First-principles data

HSE predicts that CaLa2Zn [P4/mmm] (+1.6% biaxial strain in the (100) plane, other dimensions held) has a lowest ω_opt(Γ) (< 0 if imaginary) of 75.72 cm⁻¹.

GGA-PBEsol predicts that Mo4C3 [R3m] has a lowest ω_opt(Γ) (< 0 if imaginary) of 89.80 cm⁻¹, a phonon-limited basal-plane resistivity at 300 K of 33.48 μΩ-cm, a c-axis ρ_e-ph at 300 K of 132.8 μΩ-cm, an electron-phonon coupling constant λ of 0.651 and an electron MFP at 300 K of 2.784 nm.

HSE gives C3 W2 Zr2 [Imm2] (in the Ti2W2C3 lattice) a density of states within about 0.2 eV of the Fermi energy of 0.279 states/eV per atom.

PET-OMat-S (machine-learned potential) predicts that K2NiF4-type Ca2SiO4 [I4/mmm] (+2% biaxial strain in the (100) plane) (remark: without LO-TO splitting) has a top zone-centre optical mode of 740 cm⁻¹.

GGA-PBEsol gives LaAuPdGe2 [I-4m2] a lowest ω_opt(Γ) (< 0 if imaginary) of 37.46 cm⁻¹, a phonon-limited basal-plane resistivity at 300 K of 28.41 μΩ-cm, a c-axis ρ_e-ph at 300 K of 12.72 μΩ-cm, an electron-phonon coupling constant λ of 0.487 and an electron MFP at 300 K of 7.075 nm.

r²SCAN predicts that Mo6AlSi [Pm-3] has a density of states within about 0.2 eV of the Fermi energy of 0.480 states/eV per atom.

r²SCAN predicts that Ga1 Hf1 Pt6 [P4/mmm] has an E_f of -0.81 eV per atom.

PET-OMat-S (machine-learned potential) predicts that Br3 Cl1 Cs2 I2 Pb1 [Fmm2] has an E_f of -1.21 eV per atom.

r²SCAN gives Al6 Ga2 Mn1 [P-62m] (remark: without LO-TO splitting) a top zone-centre optical mode of 334 cm⁻¹.

PET-MAD-S 1.6 (machine-learned potential) gives S1 Te2 Zn3 [Imm2] (remark: without LO-TO splitting) a top zone-centre optical mode of 295 cm⁻¹.

GGA-PBEsol gives Ge1 Si3 Sn4 [R3m] a C44 of 24.45 GPa, a ν_VRH of 0.319, a Vickers hardness H_V from an empirical formula of 3.220 GPa, a polycrystalline longitudinal elastic wave velocity v_l of 4.076 km s⁻¹, a transverse sound velocity v_t of the polycrystalline aggregate of 2.101 km s⁻¹ and a Debye temperature from elastic constants of 233.1 K.

GGA-PBEsol gives Fe1 Rh2 Sc3 [P4/mmm] a lowest ω_opt(Γ) (< 0 if imaginary) of 86.15 cm⁻¹.

PBEsol+DMFT gives Ba2ZrTiN4 [I-4] a largest long-lived d-shell local moment in the paramagnetic state of 0.047 Bohr magnetons and a max. instantaneous d moment of 1.368 Bohr magnetons.

r²SCAN gives Au2 In1 Pd2 [C2/m] an E_f of -0.33 eV per atom.

r2SCAN+rVV10 gives Fe4 Ga3 [I4/mmm] (in the Fe4Al3 lattice) a computed E_gap of 0.00 eV.

HSE predicts that magnesium titanate [Cmcm] (in the MgSiO3 lattice) has a computed minimum vertical band gap of 3.452 eV. Experiment gives unstrained MgTiO3 (R-3) a band gap of 3.7 eV (298 K).